First-principles data

With TASK, we obtain for an O vacancy near the SiO2/Si0.5Ge0.5(001) interface, with Si0.5Ge0.5 strained to Si (0.3 Å deep in Si0.5Ge0.5, measured from interface 1) (remark: one site in one model; shallow levels aren't counted) a stable charge across the gap of Si0.5Ge0.5 of 0.00 e.
With HSE06 hybrid DFT, we obtain for a threefold-coordinated Si atom (neighbors Ge, O and Si) with F added near the interface of HfO2/SiO2 on Si0.5Ge0.5(001) biaxially strained to match Si (0.6 Å into the Si0.5Ge0.5 from interface 1, its upper (001) face against SiO2) (remark: one site in one model; shallow levels aren't counted; a lower structure may be missing) a stable charge across the gap of Si0.5Ge0.5 of 0.00 e.